Simulation summary

At the DFT-PBEsol level, the band of the Si-O stretch of O bonded to Hf and Si (mixed with the Hf-O stretch of O bonded to Hf and Si; one mode per cell) at the reacting site before the step O-HfI3* + H → O-HfI2* + HI (earlier: HfI4 binds at O-H and loses I as HI) on α-cristobalite SiO2(101) with 4.9 single silanols per nm² (1.6 nm² cell) shows a mean length of the stretching bonds of 1.632 Å.